compound  system  method  remark  qB(reacting N, TS) from Bader charge analysis [e]  qB(reacting Mo, TS) from Bader charge analysis [e]  qB(reacting C, TS) from Bader charge analysis [e]
amorphous Si₃N₄ surface with 4.3 NH₂ nm⁻² and 4.3 NH nm⁻²  reaction [C2H2N3]* + Mo(CO)6 → [C2H2N3]Mo(CO)5* + CO at a full inhibitor layer of 1,2,4-triazole (bound by triazole + NH2* → C2H2N3* + NH3; 3.4 per nm²), 1.16 nm² cell  r2SCAN+rVV10  one patch of a glass that a learned potential made; the slab has a lower form  -1.23  1.45  1.14